Simulation summary

r²SCAN gives an O atom (bonded to 3 In and 1 Zn; 2.86 Å from the defect) at an O vacancy holding one H (charge +1; as H on metal; the missing O was bonded to 2 In, 1 Ga and 1 Zn; nearest metals In at 2.0 Å, In at 2.1 Å, Ga at 2.7 Å, Zn at 2.9 Å and Zn at 3.0 Å) in amorphous indium gallium zinc oxide with an atomic ratio of In:Ga:Zn = 3:2:1 (remark: such values missed their lab check; a learned potential made the glass; the sign means little, as η is near 1) a NQCC C_Q for ¹⁷O of 3.05 MHz and an EFG tensor asymmetry of 0.94.

LAK on r2SCAN geometries gives an O atom (bonded to 1 In and 2 Ga; to 2 In and 2 Ga without the defect; 3.51 Å from the defect) at interstitial H (charge -1; as a hydroxyl; nearest metals Ga at 2.5 Å, In at 2.5 Å, In at 2.9 Å, In at 2.9 Å and Ga at 2.9 Å) in amorphous In-Ga oxide (In:Ga = 2:1) (remark: such values missed their lab check; a learned potential made the glass; metals trap two of the electrons, and in HSE06 such forms are almost never as stable as charge +1; includes a lasting rearrangement of the glass) a NQCC C_Q for ¹⁷O of 4.69 MHz.

r²SCAN predicts that an O atom (bonded to 2 Ga at 1.78 to 1.80 Å) in amorphous indium gallium zinc oxide with an atomic ratio of In:Ga:Zn = 1:4:1 (defect-free, melt-quenched sample 6) (remark: such values missed their lab check; a learned potential made the glass) has a NQCC C_Q for ¹⁷O of -5.29 MHz and an EFG tensor asymmetry of 0.55.

r²SCAN gives an O atom (bonded to 2 In and 2 Zn at 2.06 to 2.22 Å) in amorphous In-Zn-O with In:Zn = 1:5 (defect-free, melt-quenched sample 5) (remark: such values missed their lab check; a learned potential made the glass) a NQCC C_Q for ¹⁷O of 3.75 MHz and an EFG tensor asymmetry of 0.43.

LAK on r2SCAN geometries gives an O atom (neighbours Ga at 1.84 Å (which has 4 O), Ga at 1.95 Å (4 O), In at 2.12 Å (6 O); 2.35 Å from the defect) at interstitial H (charge -1; as H on metal; nearest metals Zn at 1.6 Å, Ga at 1.7 Å, Ga at 3.2 Å, Ga at 3.5 Å and Zn at 3.6 Å) in amorphous indium gallium zinc oxide with an atomic ratio of In:Ga:Zn = 2:3:1 (remark: such values missed their lab check; a learned potential made the glass; usually not the lowest form at this charge) a NQCC C_Q for ¹⁷O of 5.70 MHz and an EFG tensor asymmetry of 0.51.

r²SCAN gives an O atom (bonded to 1 In, 1 Ga and 1 Zn; 3.09 Å from the defect) at interstitial H (charge -1; as a hydroxyl; nearest metals Ga at 2.5 Å, Zn at 2.7 Å, Ga at 2.8 Å, Zn at 2.9 Å and In at 2.9 Å) in amorphous indium gallium zinc oxide with an atomic ratio of In:Ga:Zn = 1:3:6 (remark: such values missed their lab check; a learned potential made the glass; metals trap two of the electrons, and in HSE06 such forms are almost never as stable as charge +1; includes a lasting rearrangement of the glass) a NQCC C_Q for ¹⁷O of 3.81 MHz and an EFG tensor asymmetry of 0.67.

r²SCAN gives an O atom (bonded to 1 Ga and 3 Zn; 3.43 Å from the defect) at an O vacancy (charge 0; the missing O was bonded to 2 Ga and 1 Zn; nearest metals Ga at 1.2 Å, Ga at 1.6 Å, Zn at 2.1 Å, Zn at 2.8 Å and Ga at 3.2 Å) in amorphous Ga-Zn oxide (Ga:Zn = 1:1) (remark: such values missed their lab check; a learned potential made the glass) a NQCC C_Q for ¹⁷O of 2.15 MHz and an EFG tensor asymmetry of 0.78.

LAK on r2SCAN geometries gives an O atom (bonded to 3 In; 3.30 Å from the defect) at an O vacancy with one H 2.5 Å away (charge -1; as H on metal; the missing O was bonded to 1 In and 2 Zn; the metals nearest to the vacant site are Zn at 1.2 Å, In at 1.9 Å, Zn at 2.8 Å, Ga at 3.1 Å and Ga at 3.4 Å) in a-InGaZnO<sub>4</sub> at a low density of 5.24 g/cm³ (remark: such values missed their lab check; a learned potential made the glass; metals trap two of the electrons, and in HSE06 such forms are almost never as stable as charge +1) a NQCC C_Q for ¹⁷O of 4.40 MHz.

HSE06 on r2SCAN geometries gives an O atom (bonded to 1 In and 2 Ga; 2.84 Å from the defect) at an O vacancy holding one H (charge +1; as H on metal; the missing O was bonded to 2 Ga and 2 Zn; nearest metals Zn at 1.7 Å, Ga at 1.9 Å, Ga at 2.3 Å, Zn at 2.4 Å and Ga at 3.4 Å) in amorphous In-Ga-Zn oxide (In:Ga:Zn = 1:3:2) (remark: such values missed their lab check; a learned potential made the glass) a NQCC C_Q for ¹⁷O of 5.32 MHz.

r²SCAN predicts that an O atom (bonded to 3 Ga at 1.84 to 2.15 Å) in amorphous In-Ga-O with In:Ga = 1:5 (defect-free, melt-quenched sample 8) (remark: such values missed their lab check; a learned potential made the glass) has a NQCC C_Q for ¹⁷O of 5.02 MHz and an EFG tensor asymmetry of 0.49.

r²SCAN gives an O atom (bonded to 1 In and 2 Ga; 3.48 Å from the defect) at an O vacancy holding two H (charge 0; as two H on metals; the missing O was bonded to 2 Ga and 1 Zn; nearest metals Zn at 1.7 Å, Ga at 1.9 Å, Ga at 2.1 Å, Ga at 3.1 Å and Zn at 3.3 Å) in amorphous indium gallium zinc oxide with an atomic ratio of In:Ga:Zn = 1:2:1 (remark: such values missed their lab check; a learned potential made the glass) a NQCC C_Q for ¹⁷O of 4.93 MHz and an EFG tensor asymmetry of 0.32.

r²SCAN gives an O atom (bonded to 4 Zn; 3.40 Å from the defect) at an O vacancy with one H 2.3 Å away (charge -1; as H on metal; the missing O was bonded to 1 In and 3 Zn; the metals nearest to the vacant site are In at 1.9 Å, Zn at 2.0 Å, Zn at 2.2 Å, Zn at 2.2 Å and In at 3.0 Å) in amorphous In-Zn-O with In:Zn = 1:1 (remark: such values missed their lab check; a learned potential made the glass; it may ionize in a larger cell; metals trap two of the electrons, and in HSE06 such forms are almost never as stable as charge +1) a NQCC C_Q for ¹⁷O of 2.92 MHz and an EFG tensor asymmetry of 0.19.

LAK on r2SCAN geometries gives an O atom (bonded to 3 In and 1 Ga; 3.79 Å from the defect) at interstitial H (charge -1; as H on metal; nearest metals Ga at 1.6 Å, In at 2.3 Å, In at 3.0 Å, Ga at 3.4 Å and In at 3.5 Å) in amorphous In-Ga-O with In:Ga = 3:1 (remark: such values missed their lab check; a learned potential made the glass; usually not the lowest form at this charge; includes a lasting rearrangement of the glass) a NQCC C_Q for ¹⁷O of -3.10 MHz.

r²SCAN predicts that an O atom (bonded to 3 In and 1 Zn at 2.02 to 2.22 Å) in amorphous In-Zn oxide (In:Zn = 2:1) (defect-free, quenched sample 5) (remark: such values missed their lab check; a learned potential made the glass; the sign means little, as η is near 1) has a NQCC C_Q for ¹⁷O of 1.74 MHz and an EFG tensor asymmetry of 0.93.

LAK on r2SCAN geometries gives an O atom (bonded to 1 In and 2 Zn; 2.82 Å from the defect) at an O vacancy with one H 2.3 Å away (charge -1; as H on metal; the missing O was bonded to 2 In and 1 Zn; the metals nearest to the vacant site are In at 1.6 Å, In at 1.8 Å, Zn at 2.3 Å, Zn at 2.8 Å and Zn at 3.3 Å) in amorphous In-Ga-Zn oxide (In:Ga:Zn = 2:1:2) (remark: such values missed their lab check; a learned potential made the glass; metals trap two of the electrons, and in HSE06 such forms are almost never as stable as charge +1) a NQCC C_Q for ¹⁷O of 5.33 MHz.

HSE06 on r2SCAN geometries gives an O atom (bonded to 2 In and 2 Zn; 2.93 Å from the defect) at an O vacancy (charge 0; the missing O was bonded to 1 In and 3 Zn; nearest metals Zn at 1.7 Å, In at 2.4 Å, Zn at 2.4 Å, Zn at 2.7 Å and Zn at 3.0 Å) in amorphous In-Zn-O with In:Zn = 1:2 (remark: such values missed their lab check; a learned potential made the glass) a NQCC C_Q for ¹⁷O of -1.79 MHz.

LAK on r2SCAN geometries gives an O atom (bonded to 1 In and 3 Zn; to 1 In and 2 Zn without the defect; 3.65 Å from the defect) at interstitial H (charge -1; as a hydroxyl; nearest metals Zn at 2.5 Å, In at 2.5 Å, Zn at 2.5 Å, Zn at 2.6 Å and In at 2.7 Å) in amorphous indium gallium zinc oxide with an atomic ratio of In:Ga:Zn = 2:1:3 (remark: such values missed their lab check; a learned potential made the glass; it may ionize in a larger cell; metals trap two of the electrons, and in HSE06 such forms are almost never as stable as charge +1) a NQCC C_Q for ¹⁷O of -2.96 MHz.

LAK on r2SCAN geometries predicts that an O atom (bonded to 1 In and 2 Zn; 3.19 Å from the defect) at an O vacancy (charge 0; the missing O was bonded to 1 In and 3 Zn; nearest metals Zn at 1.8 Å, Zn at 1.9 Å, In at 2.2 Å, Zn at 2.8 Å and Zn at 3.4 Å) in amorphous In-Zn oxide (In:Zn = 1:3) (remark: such values missed their lab check; a learned potential made the glass) has a NQCC C_Q for ¹⁷O of 3.80 MHz.

HSE06 on r2SCAN geometries gives an O atom (bonded to 3 Ga; 2.98 Å from the defect) at interstitial H (charge -1; as H on metal; nearest metals Ga at 1.7 Å, Ga at 1.8 Å, Ga at 2.6 Å, Ga at 2.9 Å and Ga at 3.2 Å) in am-Ga<sub>2</sub>O<sub>3</sub> (remark: such values missed their lab check; a learned potential made the glass; usually not the lowest form at this charge) a NQCC C_Q for ¹⁷O of 7.12 MHz.

LAK on r2SCAN geometries predicts that an O atom (bonded to 1 In and 2 Ga; 3.97 Å from the defect) at an O vacancy (charge +2; the missing O was bonded to 2 In and 1 Ga; nearest metals Ga at 2.1 Å, In at 2.2 Å, In at 2.4 Å, Ga at 2.9 Å and Ga at 3.4 Å) in amorphous In-Ga-O with In:Ga = 1:2 (remark: such values missed their lab check; a learned potential made the glass) has a NQCC C_Q for ¹⁷O of 4.35 MHz.

r²SCAN gives an O atom (bonded to 1 In and 2 Ga; 3.15 Å from the defect) at an O vacancy (charge +2; the missing O was bonded to 2 In and 1 Ga; nearest metals In at 2.1 Å, In at 2.7 Å, Ga at 3.0 Å, Ga at 3.0 Å and Ga at 3.2 Å) in amorphous In-Ga-O with In:Ga = 1:1 (remark: such values missed their lab check; a learned potential made the glass; includes a lasting rearrangement of the glass) a NQCC C_Q for ¹⁷O of -4.90 MHz and an EFG tensor asymmetry of 0.84.

LAK on r2SCAN geometries gives an O atom (bonded to 2 In and 1 Zn; 3.02 Å from the defect) at an O vacancy holding two H (charge +2; as one H on metal and a hydroxyl; the missing O was bonded to 2 In, 1 Ga and 1 Zn; nearest metals In at 2.2 Å, Zn at 2.2 Å, In at 2.3 Å, Ga at 2.3 Å and In at 3.4 Å) in amorphous In-Ga-Zn oxide (In:Ga:Zn = 5:1:3) (remark: such values missed their lab check; a learned potential made the glass) a NQCC C_Q for ¹⁷O of 4.57 MHz.

LAK on r2SCAN geometries gives an O atom (bonded to 2 In, 1 Ga and 1 Zn; 3.32 Å from the defect) at an O vacancy holding two H (charge +2; as one H on metal and a hydroxyl; the missing O was bonded to 2 In and 1 Ga; nearest metals Ga at 1.8 Å, In at 2.3 Å, In at 2.4 Å, Zn at 3.4 Å and Zn at 3.7 Å) in amorphous In-Ga-Zn oxide (In:Ga:Zn = 5:1:6) (remark: such values missed their lab check; a learned potential made the glass; the sign means little, as η is near 1) a NQCC C_Q for ¹⁷O of -2.71 MHz.

r²SCAN predicts that an O atom (bonded to 4 Zn; 3.91 Å from the defect) at interstitial H (charge -1; as a hydroxyl; nearest metals Ga at 2.5 Å, Zn at 2.6 Å, Zn at 2.6 Å, Zn at 2.9 Å and Ga at 2.9 Å) in amorphous indium gallium zinc oxide with an atomic ratio of In:Ga:Zn = 1:1:4 (remark: such values missed their lab check; a learned potential made the glass; it may ionize in a larger cell; metals trap two of the electrons, and in HSE06 such forms are almost never as stable as charge +1) has a NQCC C_Q for ¹⁷O of -2.61 MHz and an EFG tensor asymmetry of 0.43.

HSE06 on r2SCAN geometries gives an O atom (bonded to 1 Ga and 2 Zn at 1.81 to 1.96 Å) in amorphous Ga-Zn-O with Ga:Zn = 2:1 (defect-free, melt-quenched sample 5) (remark: such values missed their lab check; a learned potential made the glass) a NQCC C_Q for ¹⁷O of 5.24 MHz.

r²SCAN predicts that an O atom (bonded to 4 In; 2.80 Å from the defect) at an O vacancy (charge 0; the missing O was bonded to 4 In; nearest metals In at 1.8 Å, In at 2.0 Å, In at 2.4 Å, In at 2.7 Å and In at 3.9 Å) in amorphous indium gallium zinc oxide with an atomic ratio of In:Ga:Zn = 10:1:1 (remark: such values missed their lab check; a learned potential made the glass) has a NQCC C_Q for ¹⁷O of -2.36 MHz and an EFG tensor asymmetry of 0.89.

r²SCAN predicts that an O atom (bonded to 2 In and 2 Zn; 2.96 Å from the defect) at an O vacancy (charge 0; the missing O was bonded to 3 In and 1 Zn; nearest metals In at 2.0 Å, In at 2.1 Å, Zn at 2.5 Å, In at 2.7 Å and Zn at 2.9 Å) in amorphous indium gallium zinc oxide with an atomic ratio of In:Ga:Zn = 3:1:1 (remark: such values missed their lab check; a learned potential made the glass; it may ionize in a larger cell) has a NQCC C_Q for ¹⁷O of 3.08 MHz and an EFG tensor asymmetry of 0.87.

HSE06 on r2SCAN geometries gives an O atom (bonded to 2 Ga and 1 Zn; 2.85 Å from the defect) at an O vacancy (charge +2; the missing O was bonded to 3 Ga; nearest metals Ga at 1.9 Å, Ga at 2.6 Å, Ga at 2.8 Å, Ga at 3.0 Å and Ga at 3.0 Å) in amorphous Ga-Zn-O with Ga:Zn = 5:1 (remark: such values missed their lab check; a learned potential made the glass; includes a lasting rearrangement of the glass) a NQCC C_Q for ¹⁷O of 5.84 MHz.

r²SCAN predicts that an O atom (bonded to 1 In and 3 Zn; 2.96 Å from the defect) at an O vacancy (charge +2; the missing O was bonded to 2 In and 1 Ga; nearest metals In at 2.3 Å, In at 2.3 Å, Ga at 3.2 Å, Ga at 3.3 Å and Ga at 3.3 Å) in amorphous indium gallium zinc oxide with an atomic ratio of In:Ga:Zn = 1:1:2 (remark: such values missed their lab check; a learned potential made the glass; includes a lasting rearrangement of the glass) has a NQCC C_Q for ¹⁷O of -3.37 MHz and an EFG tensor asymmetry of 0.53.

r²SCAN predicts that an O atom (neighbours Ga at 2.04 Å (which has 5 O), Zn at 2.06 Å (4 O), In at 2.11 Å (4 O), In at 2.26 Å (6 O); 2.77 Å from the defect) at an O vacancy (charge +2; the missing O was bonded to 1 In, 1 Ga and 1 Zn; nearest metals In at 2.3 Å, Zn at 2.7 Å, Zn at 2.7 Å, Ga at 3.2 Å and Ga at 3.4 Å) in amorphous indium gallium zinc oxide with an atomic ratio of In:Ga:Zn = 4:2:3 (remark: such values missed their lab check; a learned potential made the glass; includes a lasting rearrangement of the glass) has a NQCC C_Q for ¹⁷O of -3.47 MHz and an EFG tensor asymmetry of 0.15.

r²SCAN gives an O atom (bonded to 1 In, 1 Ga and 2 Zn at 1.90 to 2.16 Å) in amorphous In-Ga-Zn oxide (In:Ga:Zn = 4:1:1) (defect-free, quenched sample 6) (remark: such values missed their lab check; a learned potential made the glass) a NQCC C_Q for ¹⁷O of -3.13 MHz and an EFG tensor asymmetry of 0.82.

HSE06 on r2SCAN geometries predicts that an O atom (bonded to 3 In; 3.95 Å from the defect) at interstitial H (charge -1; as H on metal; nearest metals In at 1.9 Å, In at 2.0 Å, In at 2.8 Å, In at 3.0 Å and In at 3.3 Å) in amorphous In2O3 (remark: such values missed their lab check; a learned potential made the glass; usually not the lowest form at this charge) has a NQCC C_Q for ¹⁷O of 4.61 MHz.